Mo(110) (clean surface), reaction Mo(NMe2)4 → C8H23MoN4* + H* (by C-H scission; Mo(NMe2)4 = tetrakis(dimethylamido)molybdenum), 1.12 nm² cell by rev-vdW-DF2//r2SCAN+rVV10 (remark: not checked against measurements; other bonds change too) -> reaction energy to the adsorbed products relative to the separated reactants (annealed surface) -5.12 eV
amorphous 2:3:1 indium-gallium-zinc oxide, O atom (bonded to 1 In, 1 Ga and 2 Zn at 1.88 to 2.33 Å), defect-free, quenched sample 2 by r2SCAN with semicore states (remark: such values missed their lab check; a learned potential made the glass) -> C_Q (e²qQ/h) of ¹⁷O 2.48 MHz